formula	space group	system	method	remark	result
C	Fd-3m	Pt on C's site, net spin 3 μB at charge -1 and 2 μB at charge -2	HSE06	such values missed their lab check	luminescence band width at 0 K for capture of a hole by the defect with charge -2 0.18 eV
hexagonal La2O3	P-3m1	Cr on La's site, net spin 2 μB at charge +1 and 3 μB at charge 0	HSE06	the host also self-traps holes; such values missed their lab check	luminescence band width at 0 K for capture of a hole by the defect with charge 0 0.58 eV
GaN (gallium nitride)	-	Al–vacancy defect pair (Al_Ga–V_Ga), N↑ − N↓ equivalent to 1 μB at q = -2 and 0 μB at q = -3	DD-r2SCAN	such values missed their lab check	luminescence band width at 0 K for capture of a hole by the defect with charge -3 0.39 eV
Si (silicon)	-	Ga–Cr defect pair (Ga_Si–Cr_i), N↑ − N↓ equivalent to 4 μB at q = +1 and 5 μB at q = 0	HSE06	such values missed their lab check	emission linewidth at 0 K for electron capture by the +1 charge state 0.09 eV
baddeleyite (zirconium dioxide)	-	Fe atom occupying a Zr lattice site, N↑ − N↓ equivalent to 4 μB at q = 0 and 5 μB at q = -1	DD-r2SCAN	the spin is unsure; such values missed their lab check	emission linewidth at 0 K for electron capture by the 0 charge state 0.61 eV
GaP (gallium phosphide)	-	Mo atom occupying a Ga lattice site, N↑ − N↓ equivalent to 2 μB at q = +1 and 1 μB at q = 0	HISS	such values missed their lab check	emission linewidth at 0 K for electron capture by the +1 charge state 0.13 eV; luminescence band width at 0 K for capture of a hole by the defect with charge 0 0.13 eV
HfO2 (hafnia)	Pca2_1	O interstitial, N↑ − N↓ equivalent to 1 μB at q = +1 and 0 μB at q = 0	HISS	one charge is never the lowest (negative U); such values missed their lab check	emission linewidth at 0 K for electron capture by the +1 charge state 0.58 eV
alpha-Al2O3	R-3c	N on O's site next to a vacancy of O, net spin 1 μB at charge 0 and 0 μB at charge -1	r2SCAN	such values missed their lab check	emission linewidth at 0 K for electron capture by the 0 charge state 0.73 eV; luminescence band width at 0 K for capture of a hole by the defect with charge -1 0.75 eV
cubic yttria	Ia-3	F atom occupying an O lattice site, N↑ − N↓ equivalent to 0 μB at q = +1 and 1 μB at q = 0	r2SCAN	the host also self-traps holes; such values missed their lab check	luminescence band width at 0 K for capture of a hole by the defect with charge 0 0.55 eV
α-quartz SiO2	P3221	Ag on Si's site, net spin 2 μB at charge +1 and 1 μB at charge 0	HISS	the same atoms are lower as another defect; such values missed their lab check	emission linewidth at 0 K for electron capture by the +1 charge state 0.52 eV
zircon (ZrSiO4)	-	P atom occupying a Si lattice site, spin state with total moment 1 μB for defect charge -2 and 0 μB for defect charge -3, metastable form of the defect at charge -3	HSE06	one charge is never the lowest (negative U); such values missed their lab check	luminescence band width at 0 K for capture of a hole by the defect with charge -3 0.56 eV
rutile TiO2	P42/mnm	Ir on Ti's site, net spin 1 μB at charge 0 and 0 μB at charge -1	r2SCAN	depends on the cell's size; the host also self-traps holes; such values missed their lab check	luminescence band width at 0 K for capture of a hole by the defect with charge -1 0.44 eV